At the r2SCAN+D4 level, La4AgAuCu2Se8 [P2] (remark: doubtful: it includes the strain energy of another functional's geometry) shows an E_mix (ref. La2AuCuSe4 and La2AgCuSe4, both Pma2) of 0.255 meV per atom.